Computed values

When diffusion of interstitial helium in NiSi (Pnma, #62) (on the way He takes a site of Si and pushes that atom out, at the highest saddle for diffusion along [010], He next to 4 Ni and 3 Si, host Si displaced off the lattice sites) is calculated with r2SCAN, the minimum He-Ni distance is 2.02 Å, the minimum He-Si distance is 2.10 Å, the He offset from the closest perfect-lattice Si position (a vacancy) is 1.10 Å and the He jump distance is 1.74 Å. We ran r²SCAN+rVV10 on aniline adsorbed on bare Cu2O(111) (non-dissociative adsorption, θ = 0.81 nm⁻²) and found that its ΔE_ads (negative means binding) is -1.81 eV. When gaseous Ni(mmp)2 (mmp: 1-methoxy-2-methyl-2-propoxo) is calculated with ωB97M-V//PBE0-D3(BJ), the broken-symmetry (BS) singlet energy referenced to the triplet is 25.0 kJ mol⁻¹. We ran LAK on r²SCAN geometries on an O atom (neighbours Zn at 1.99 Å (which has 4 O), Zn at 2.16 Å (5 O), In at 2.21 Å (5 O), In at 2.22 Å (6 O); 2.57 Å from the defect) with the most spin in its sphere at interstitial H (charge 0; as H on metal; nearest metals Zn at 1.7 Å, Zn at 1.7 Å, Zn at 3.3 Å, Ga at 3.4 Å and In at 3.5 Å) in amorphous oxide with a metal composition of In:Ga:Zn = 1:1:4 (remark: a learned potential made the glass; the structure isn't a minimum in HSE06; this form is never the stable one in HSE06) and found that its s-orbital spin population in the atom's PAW sphere is 0.004 electrons and its spin-up minus spin-down p occupancy of the atom's PAW sphere is 0.163 electrons. We ran PBEsol on r²SCAN+rVV10 geometries on a free-standing (110) film of 10 cation layers cut from rock salt (Fm-3m) MgO (2×2 cell, with 1 H2O taken up on each face per 50 Å² cell) (remark: not checked against measurements; sensitive to the arrangement of H) and found that its absolute difference in E_vac between the top and bottom surfaces is 0.01 eV. When the dissociation of SiH2N(C(CH3)(NCH(CH3)2))(CH(CH3)2)* into SiHN(C(CH3)(NCH(CH3)2))(CH(CH3)2)* and H* on the Si-terminated NiSi2(111) surface is calculated with harmonic transition-state theory on optB88-vdW//rev-vdW-DF2 (remark: the same calculation in rev-vdW-DF2 missed its lab check on barriers), the decadic logarithm of the forward rate coefficient in s⁻¹ at 200 °C is 6.1, the decadic logarithm of the forward rate coefficient in s⁻¹ at 300 °C is 7.4, the decadic logarithm of the forward rate coefficient in s⁻¹ at 400 °C is 8.3 and the log10 of the reverse rate constant in s⁻¹ at 300 °C, per site at unit coverages is 7.7. We ran optB88-vdW//rev-vdW-DF2 on the bond scission of adsorbed CH3CH(CH3)OH that gives CH3CH(CH2)OH* and H* on rhodium (111) (remark: the same calculation in rev-vdW-DF2 missed its lab check) and found that its transition-state energy relative to the adsorbed reactant is 0.78 eV and its energy of the activated complex relative to the reactant in the gas phase is -0.11 eV. We ran ωB97X-D3(BJ) on gaseous V(O)Me2⁻ (triplet, anion of: dimethyloxovanadium) and found that its internuclear separation R(V–O) is 1.620 Å, its distance between the central V atom and a coordinating C atom is 2.158 Å, its C–V–C angle is 117 ° and its ∠C–V–O is 121 °. We ran PBE0-D3(BJ)//ωB97X-D3(BJ) on the gas-phase dissociation Se(OEt)2 → Se(OEt) + OEt (remark: not checked against measurements; a structure keeps a stray imaginary mode) and found that its BDE at 0 K is 2.25 eV. When the band of the torsion of OH bonded to Si (the higher in wavenumber of 2 such; one mode per cell) at the reacting site after the step O-H* + HfCl4 → O-HfCl3* + HCl on amorphous SiO2 with 4.1 OH per nm² (1.5 nm² cell) is calculated with rev-vdW-DF2 (remark: not checked against measurements; one small patch, and a learned potential made the glass; the product may have lower forms; less sure, as it couples to atoms that were held), the absolute IR intensity A per cell (E-field perpendicular to the surface) is 27 km/mol. When the reaction H* + H* → H2(g) (recombinative desorption) at an atom of a step's edge and a top atom bonded to it (C-H and Si-H) on H-passivated 4H-SiC(0001) surface with bilayer steps (surface cell area 2.62 nm²) is calculated with r²SCAN+rVV10, the change in activation barrier due to zero-point energy is -0.15 eV and the ZPE contribution to the reaction energy, taken to the separated products is -0.26 eV. We ran rev-vdW-DF2 on gaseous Si6Cl12 (SMILES Cl[Si]1(Cl)[Si](Cl)(Cl)[Si](Cl)(Cl)[Si](Cl)(Cl)[Si](Cl)(Cl)[Si]1(Cl)Cl) (from the crystal with space group C2/c, 2 formula units per primitive cell) and found that its molecular dipole moment is 0.00 D, its harmonic wavenumber of the lowest-frequency vibrational mode is 23 cm^-1, its ⟨Si–Cl⟩ is 2.059 Å and its mean Si-Si bond length is 2.363 Å. When O3 adsorbate on a clean CoSi2(111) substrate ending in a Si/Co/Si trilayer (non-dissociative adsorption, θ = 0.91 nm⁻²) is calculated with r²SCAN+rVV10 (remark: at best metastable, as a reacted form is lower in r2SCAN+rVV10), the net atoms-in-molecules (Bader) charge on the adsorbate is -1.61 e and the adsorbate-induced work function change is -0.01 eV. When the bond-breaking step that turns adsorbed Ti(NH)I4 into adsorbed Ti(NH)I3 plus iodine adatom on N/Ti-terminated TiN(100) is calculated with optB88-vdW//rev-vdW-DF2 (remark: the same calculation in rev-vdW-DF2 missed its lab check; the barrier may be too low, as DFT didn't follow the whole path), the transition-state energy relative to the adsorbed reactant is 0.22 eV. When a Si dangling bond (backed by two Ge and one O) near the interface of HfO2/SiO2 on Si0.75Ge0.25(001) strained to Si (0.4 Å into the Si0.75Ge0.25 from interface 4, the lower (001) face of Si0.75Ge0.25 against SiO2, total charge 0, reaction: Si-H + HF → Si-F + H2) is calculated with HISS (remark: one path at one site in one model; the molecule starts bonded to another atom; an end point may not be fully relaxed; the products have a lower arrangement; not checked against measurements), the reaction energy is -0.72 eV. When the reaction HfCp(NMe2)3 → Hf(C5H5)(NMe2)2* + NMe2* (HfCp(NMe2)3 = (cyclopentadienyl)tris(dimethylamido)hafnium) at a full inhibitor layer of benzenethiol (bound by PhSH → C6H5* + S* + ½ H2; 1.9 per nm²) on clean (0001) facet of Ru (supercell area 1.57 nm², p_gas = 10 Pa) is calculated with transition-state theory on r²SCAN+rVV10 (remark: not checked against measurements; from a constrained structure, not a true saddle; the inhibitors move aside, over an unknown barrier; with estimated vibrations), the log10 of the attempt frequency for reaction from the adsorbed state in s⁻¹ at 250 °C is 8.4 and the log10 of the rate constant from the adsorbed state in s⁻¹ at 250 °C is -8.9.